compound	space group	system	functional	remark	electron work function [eV]
RuV<sub>3</sub>(110)	Fm-3m	film thickness 6.3 Å	PBEsol	-	4.79
Co<sub>2</sub>Si<sub>3</sub>	-	(0001)-oriented film, ~9 Å thick, outermost Si replaced by Al	r2SCAN	-	3.92
TiSe<sub>2</sub>	-	As dopant on a Se site in a sheet, sublattice concentration 1/24	PBEsol	-	5.42
Ba2Pt4InSn	P-3m1	(10-10) surface, 4.0 Å film	TM	-	2.51
InZr<sub>4</sub>C<sub>2</sub>S(11-20)	P-6m2	film thickness 8.4 Å	HSE06	-	3.00
AlGa<sub>2</sub>MgCa	-	(100)-oriented film, ~11 Å thick, outermost Al replaced by Sn	LDA	-	4.11
Al<sub>5</sub>Rh<sub>2</sub>Hf(100)	I4/mmm	film thickness 4.1 Å	optPBE-vdW	-	4.46
ScTiN	Pnma	(100) surface, 10.6 Å film	PBEsol	doubtful: the cells may differ in a second way, such as a distortion that only some of them made, so their differences needn't come from the stated change	3.40
AlMo<sub>2</sub>Ti<sub>3</sub>(110)	P4/mmm	film thickness 9.1 Å	PBEsol	-	4.63
Pd<sub>4</sub>Pt<sub>3</sub>Hf(010)	Immm	film thickness 4.0 Å	rev-vdW-DF2	-	5.15
Nb<sub>2</sub>TiGe<sub>6</sub>(001)	C222	film thickness 20.3 Å	r2SCAN+SOC	-	4.17
ordered Mg<sub>0.75</sub>Zn<sub>0.25</sub>Au(110)	P4/mmm	film thickness 4.6 Å	PBEsol	-	4.11